compound	symmetry	system	measured	theory	result
Al<sub>3</sub>Ga<sub>2</sub>InAs<sub>6</sub>	Pm	-	-	HSE06@PBE	calculated band gap 1.49 eV
WVS₄	Cmmm, #65	-	-	DFT-PBE	magnetic moment 0.08 μB/atom
fluorite-type SrCl2	Fm-3m	+2.25% shear strain between [110] and [001]	unstrained SrCl2 (Fm-3m): static permittivity = 9.19 (298 K)	DFT-PBE	static dielectric constant 8.4
Zr<sub>2</sub>SSe<sub>3</sub>	P3m1	-	-	PBE+D3(BJ)	volume 23.7 Å³/atom
Zn<sub>3</sub>CdS<sub>3</sub>Se	Cm	biaxial ε<sub>∥</sub> = +0.8%, (001) plane	-	DFT (r2SCAN)	lowest optical phonon at the zone centre (negative if imaginary) 52.91 cm⁻¹; mean electronic relative permittivity 5.632; long-wavelength refractive index (mean over directions) 2.373
cotunnite HfO2	Pnma	-	HfO2 (phase not stated): density = 10.108 g/cm³ (X-ray diffraction)	DFT (r2SCAN)	lattice constant a 5.518 Å; lattice constant b 3.300 Å; lattice constant c 6.439 Å; density 11.92 g/cm³; mean distance to the nearest neighbour 2.128 Å; shortest distance from O to its first shell of neighbours 2.119 Å
H2NiO2	P-3m1	at 1 GPa	H2NiO2 (P-3m1): optical gap = 3.7 eV (approximate, p-type, discharged electrode material, optical absorption)	LDA+U	calculated band gap 3.43 eV
NiCoF<sub>4</sub>	Cmmm	biaxial ε<sub>∥</sub> = +3.6%, (001) plane	-	mBJ	largest spin moment on one atom 2.857 μB